Computed values

* Ga1 N1, vacancy–Sc complex (V(Ga)–Sc(Ga)), charge -3, atom: Sc with 4 N at 1.93 to 2.18 Å, part of the defect: r²SCAN ΔSCF (remark: such values missed their lab check, which had only other elements) Sc 2p BE shift referenced to the scandium-on-gallium defect with charge 0 -1.59 eV, Sc 2p initial-state CLS vs. Sc_Ga (q = 0) -1.56 eV, final-state contribution to the Sc 2p core-level shift relative to Sc on the Ga site in charge state 0 -0.03 eV
* wurtzite AlN (P63mc), Sc on Al's site next to Y on Al's site, charge 0, atom: Sc with 5 N at 2.03 to 2.82 Å, part of the defect: HSE06 ΔSCF on r²SCAN geometries (remark: such values missed their lab check, which had only other elements) Sc 2p BE shift referenced to the scandium-on-aluminum defect with charge 0 -0.15 eV